DFT results

HSE06 ΔSCF on r2SCAN+rVV10 geometries run on hydroxylated (1̄11) surface of monoclinic ZrO₂ with 4.5 bridging OH groups per nm², surface Zr atom (bonded to 6 O, and to Cl of the adsorbate; 1.6 Å below the adsorbate-free surface's top heavy atom) beside the adsorbed product of the step O-H* + O-HfCl3* → (O)2HfCl2* + HCl (earlier: HfCl4 binds at O-H and loses Cl as HCl), surface concentration Γ = 0.75 nm⁻² (remark: its lab check passed, but had no case like this; the product may have lower forms; less sure for a transition metal in a compound) finished: Zr 3d5/2 relative binding energy (substrate line set to zero) = -0.29 eV